When RuCoNiCu2Al5 (Amm2) is calculated with LDA, the net magnetic moment μ is 0.00 Bohr magnetons per atom. When a (001) slab of LuVO3 perovskite (t_film = 5.1 Å) is calculated with PBEsol, the net magnetic moment μ is 0.40 Bohr magnetons per atom. When a (101) slab of Ta3WMn2 (~12 Å slab cut parallel to {310} of the cubic parent structure, with Fe occupying the outermost Mn sites) is calculated with PBEsol, the net magnetic moment μ is 0.12 Bohr magnetons per atom. When tetragonal Mn2FePtNi2 (P4mm, no. 99) is calculated with PBEsol, the net magnetic moment μ is 1.95 Bohr magnetons per atom. We ran HSE06 on rhombohedral NiGaSnSiO6 (R3, no. 146) (remark: doubtful: the run may have ended in a false, metastable or unconverged electronic or spin state) and found that its net magnetic moment μ is 0.14 Bohr magnetons per atom. We ran HSE06 on the (11-20) surface of UCu2P2 (P-3m1) (7.7 Å film) and found that its net magnetic moment μ is 0.40 Bohr magnetons per atom. When MnFeCo3Pd3 (C2/m) is calculated with HSE06, the net magnetic moment μ is 1.82 Bohr magnetons per atom. We ran SOGGA on a (11-20) slab of rhombohedral Cr2HfVN4 (R3m, no. 160) (t_film = 7.6 Å) and found that its net magnetic moment μ is 0.72 Bohr magnetons per atom. When Fe2Co5Ge (Pbam) is calculated with r²SCAN (remark: doubtful: it relaxed to a cell whose proportions differ from the given one's by over 8%), the net magnetic moment μ is 1.72 Bohr magnetons per atom. When a (100) slab of tetragonal UNCl (P4/nmm, no. 129) (t_film = 3.8 Å) is calculated with MS1, the net magnetic moment μ is 0.67 Bohr magnetons per atom. We ran LDA on a (100) slab of tetragonal FeIr2Rh (I4/mmm, no. 139) (t_film = 7.6 Å) and found that its net magnetic moment μ is 0.78 Bohr magnetons per atom. When a (100) slab of tetragonal USbS (P4/nmm, no. 129) (t_film = 8.0 Å) is calculated with PBEsol, the net magnetic moment μ is 0.77 Bohr magnetons per atom. When a (010) slab of monoclinic Co2Pt4CuAl (Cm, no. 8) (t_film = 4.1 Å) is calculated with PBEsol, the net magnetic moment μ is 0.58 Bohr magnetons per atom. When a (110) slab of orthorhombic Pt3Ni (Pmmm, no. 47) (t_film = 4.4 Å) is calculated with r²SCAN, the net magnetic moment μ is 0.53 Bohr magnetons per atom. We ran HSE06 on a (010) slab of monoclinic Cs4IrO4 (C2/m, no. 12) (t_film = 13.3 Å) and found that its net magnetic moment μ is 0.33 Bohr magnetons per atom. We ran r²SCAN on the (110) surface of Mn4Co3Ni (P4/mmm) (8.0 Å film) and found that its net magnetic moment μ is 2.51 Bohr magnetons per atom. We ran PBEsol on orthorhombic FeSO4 (Pmn2_1, no. 31) (remark: not the ground state) and found that its net magnetic moment μ is 0.67 Bohr magnetons per atom. We ran r²SCAN on a (110) slab of tetragonal Cr4Rh4Ni5 (I4/m, no. 87) (t_film = 6.5 Å) and found that its net magnetic moment μ is 0.95 Bohr magnetons per atom. We ran r²SCAN on the (11-20) surface of Mo3MnGa2C2 (P3m1) (6.0 Å film) and found that its net magnetic moment μ is 0.51 Bohr magnetons per atom. We ran optB86b-vdW on Cs2NaMnH6 (P-3m1) and found that its net magnetic moment μ is 0.20 Bohr magnetons per atom. When a (001) slab of tetragonal VIr2 (I4_1/amd, no. 141) (t_film = 11.5 Å) is calculated with r²SCAN, the net magnetic moment μ is 0.18 Bohr magnetons per atom. We ran r²SCAN on ZrFeNiPd3 (R3m) and found that its net magnetic moment μ is 0.61 Bohr magnetons per atom. We ran PBEsol on a (010) slab of orthorhombic HfTiNiSi3 (Amm2, no. 38) (t_film = 3.7 Å) and found that its net magnetic moment μ is 0.30 Bohr magnetons per atom. We ran r²SCAN on a (100) slab of monoclinic BaCuCoF6 (C2, no. 5) (t_film = 11.2 Å) and found that its net magnetic moment μ is 0.44 Bohr magnetons per atom.